Calculated properties

CsO<sub>2</sub>RbSSi (C2/m) by r2SCAN+rVV10 shifted to the HSE06 gap -> refractive index for 589 nm light polarised parallel to the b-axis 1.70, refractive index at 589 nm nearly normal to the ab plane 1.72, index of refraction at 7° to the a-axis for a wavelength of 589 nm 1.80
Br<sub>6</sub>K<sub>2</sub>MnSn (R-3) by r2SCAN+U+rVV10 -> magnetization M 0.00 Bohr magnetons per atom
H<sub>4</sub>NO<sub>12</sub>P<sub>3</sub>Zr<sub>2</sub> (R3c) by r²SCAN -> electron effective mass 5.60 m₀
Au<sub>3</sub>P<sub>7</sub>Sn (P2<sub>1</sub>/m) by r²SCAN -> shear modulus μ 50.6 GPa, Young's modulus (Y) 129 GPa, transverse contraction ratio 0.27, density 7.19 g/cm3, bulk modulus of elasticity 93.7 GPa, A<sub>U</sub> 0.83
Sr2PdAu4Sn3 (P-4m2) by r²SCAN -> width of the photon-energy range with hyperbolic dispersion 0.00 eV, absorptive part ε<sub>2</sub> of the interband dielectric function averaged from 800 to 2500 nm 28
F<sub>6</sub>FeTi (P-1) by r2SCAN+U -> magnetization M 0.00 Bohr magnetons per atom
CoGaRu<sub>2</sub>Sc<sub>4</sub> (R-3m) by r²SCAN -> Sc 3d partial density of states at the Fermi level per eV per Sc atom 0.43, Co 3d partial density of states at the Fermi level per eV per Co atom 0.34, Ru 4d partial density of states at the Fermi level per eV per Ru atom 0.36, Ga 4s partial density of states at the Fermi level per eV per Ga atom 0.060, Ga 4p partial density of states at the Fermi level per eV per Ga atom 0.52
CsP<sub>2</sub>S<sub>3</sub>Se<sub>4</sub>Y (C2) by r2SCAN+rVV10 -> electric field gradient V<sub>zz</sub> at P 3.37 ×10²¹ V/m², quadrupole asymmetry parameter for phosphorus 0.14